Simulation summary

α-Ni₂SiO₄ by r2SCAN+U => electron effective mass 12.00 electron masses
Mn6 P4 Sc1 [P6̄m2, no. 187] by r²SCAN => states at the Fermi level 0.41 per eV per atom
Bi2 Mg1 Rb2 Sr1 [Pmc2₁, no. 26] by r2SCAN+rVV10 => electrons per atom (filled shells, Rb 4p) 6.0, band centre from the valence band top (filled shells, Rb 4p) -12.55 eV, electrons per atom (filled shells, Bi 6s) 1.8, band centre from the valence band top (filled shells, Bi 6s) -9.86 eV, electrons per atom (filled shells, Bi 6p) 4.8, band centre from the valence band top (filled shells, Bi 6p) -1.27 eV
F2 H4 N1 O2 P1 [Pnma, no. 62] by r2SCAN+rVV10 => electron effective mass 0.55 electron masses
Ce1 Na3 S6 Sm2 [C2/m, no. 12] by r²SCAN => net moment without the 4f moments of Sm 1 μB per formula unit, magnetisation without the 4f moments of Sm 0.040 T
B2 Cd3 O8 Pt1 [C2/m, no. 12] by r²SCAN => electron effective mass 7.50 electron masses
Au1 K1 Se2 [P4/mbm, no. 127] by r2SCAN + spin-orbit coupling => valence spin splitting 0.00 meV, valence spin splitting coefficient α 0.00 eV Å, conduction spin splitting 0.00 meV, conduction spin splitting coefficient α 0.00 eV Å
Sr2BiRuO6 [P21/c] by r²SCAN => largest spin moment within a sphere 1.61 μB, mean spin splitting in the top 1 eV of filled states 0.026 eV, mean spin splitting in the bottom 1 eV of empty states 0.026 eV, best other order less best altermagnet -0.9 meV per magnetic atom
Ti3MnPd4 [P4/mmm] by r²SCAN => volume 15.3 Å³ per atom
Al1 Hf3 Mn8 [Cm, no. 8] by r²SCAN => mean Bader charge (Hf) 1.20 e, mean Bader charge (Mn) -0.49 e, mean Bader charge (Al) 0.35 e
Pd3Pt4Cu [C2/m] by r²SCAN => states at the Fermi level per eV per atom of its element (Pd 4d) 1.25, states at the Fermi level per eV per atom of its element (Pt 5d) 1.48, states at the Fermi level per eV per atom of its element (Cu 3d) 0.36
Eu3 Ga2 P4 [C2/c, no. 15] by r²SCAN => bulk modulus 57 GPa